crystal & space group & theory & volume [Å³/atom] \\
\hline
Nb4Mo3Ru & Pmmm & r2SCAN & 16.5 \\
ZrTi5S8 & Cmmm & r2SCAN & 17.1 \\